DFT results

Calculations on electrons in ZnIn2SeS3 (P2/m) with r2SCAN with spin–orbit coupling yield a Seebeck coefficient at 900 K (doping 1e+18 per cm³) of -533 μV/K, a Seebeck coefficient at 900 K (doping 1e+19 per cm³) of -345 μV/K, a Seebeck coefficient at 900 K (doping 1e+20 per cm³) of -205 μV/K and a Seebeck coefficient at 900 K (doping 1e+21 per cm³) of -100 μV/K.